HfO₂ in Pca2₁, (F_O + Si_Hf) complex, charge 0, spin 1/2, on the O site with 3 Hf at a mean 2.10 Å, about C1 symmetry, nucleus: O with 1 Si at 1.69 Å and 2 Hf at 2.17 to 2.34 Å, 1.69 Å from the atom with the most spin by PBEsol on HSE06 geometries (remark: this charge is never the stable one; the electron may be partly the host's own) → isotropic part of the ¹⁷O hyperfine tensor -77.9 MHz, uniaxial hyperfine constant b of the oxygen-17 nucleus (A∥ = a + 2b) -10.5 MHz, nuclear quadrupole coupling constant of ¹⁷O -3.65 MHz, net spin within the atom's Voronoi cell 0.071 electrons
HfZrO4 in Pc, La on Hf's site next to a vacancy of O, polar orthorhombic phase, Hf and Zr in alternate (001) planes, charge -2, spin 1/2, on the O site with 2 Hf and 1 Zr at a mean 2.11 Å, about C1 symmetry, nucleus: O with 2 Hf at 2.06 to 2.16 Å and 1 Zr at 2.12 Å, 4.78 Å from the atom with the most spin by PBEsol on HSE06 geometries → isotropic part of the ¹⁷O hyperfine tensor -8.20 MHz, uniaxial hyperfine constant b of the oxygen-17 nucleus (A∥ = a + 2b) -2.13 MHz, nuclear quadrupole coupling constant of ¹⁷O 1.00 MHz, net spin within the atom's Voronoi cell 0.026 electrons
β-Ga2O3 in C2/m, C on O's site next to a vacancy of O, charge -1, spin 1/2, on the O site with 3 Ga at a mean 1.91 Å and the O site with 4 Ga at a mean 2.01 Å, about Cs symmetry, nucleus: O with 4 Ga at 1.89 to 2.06 Å, 1.89 Å from the atom with the most spin by PBEsol on HSE06 geometries (remark: this charge is never the stable one) → isotropic part of the ¹⁷O hyperfine tensor -43.7 MHz, uniaxial hyperfine constant b of the oxygen-17 nucleus (A∥ = a + 2b) -8.64 MHz, nuclear quadrupole coupling constant of ¹⁷O -2.15 MHz, net spin within the atom's Voronoi cell 0.056 electrons
monoclinic ZrO₂ in P2₁/c, (Ga_Zr + Fᵢ) complex, charge -1, spin 1/2, about C1 symmetry, nucleus: O with 3 Zr at 2.06 to 2.14 Å, 2.49 Å from the atom with the most spin by DD-PBE0 on HSE06 geometries (remark: this charge is never the stable one) → isotropic part of the ¹⁷O hyperfine tensor -6.65 MHz, uniaxial hyperfine constant b of the oxygen-17 nucleus (A∥ = a + 2b) -6.39 MHz, nuclear quadrupole coupling constant of ¹⁷O -0.99 MHz, net spin within the atom's Voronoi cell 0.035 electrons
alpha-Al₂O₃ in R3̄c, (Ga_Al + Oᵢ) complex, charge -1, spin 1/2, about C1 symmetry, nucleus: O with 3 Al at 1.85 to 1.98 Å and 1 O at 1.86 Å, part of the defect and with the most spin by DD-PBE0 on HSE06 geometries (remark: this charge is never the stable one) → isotropic part of the ¹⁷O hyperfine tensor -63.8 MHz, uniaxial hyperfine constant b of the oxygen-17 nucleus (A∥ = a + 2b) -88.3 MHz, nuclear quadrupole coupling constant of ¹⁷O -6.21 MHz, net spin within the atom's Voronoi cell 0.493 electrons
alpha-quartz SiO₂, (F_O + Zr_Si) complex, charge 0, spin 1/2, about C1 symmetry, nucleus: O with 1 Si at 1.60 Å and 1 Zr at 1.93 Å, 1.93 Å from the atom with the most spin by DD-PBE0 on HSE06 geometries (remark: this charge is never the stable one) → isotropic part of the ¹⁷O hyperfine tensor 4.25 MHz, uniaxial hyperfine constant b of the oxygen-17 nucleus (A∥ = a + 2b) -0.98 MHz, nuclear quadrupole coupling constant of ¹⁷O -2.42 MHz, net spin within the atom's Voronoi cell 0.020 electrons
B4 ZnO, (Ag_Zn + v_O) complex, charge +2, spin 1/2, about Cs symmetry, nucleus: O with 3 Zn at 1.98 to 2.01 Å and 1 Ag at 2.13 Å, 2.13 Å from the atom with the most spin by DD-PBE0 on HSE06 geometries → isotropic part of the ¹⁷O hyperfine tensor -55.8 MHz, uniaxial hyperfine constant b of the oxygen-17 nucleus (A∥ = a + 2b) -42.4 MHz, nuclear quadrupole coupling constant of ¹⁷O -4.90 MHz, net spin within the atom's Voronoi cell 0.255 electrons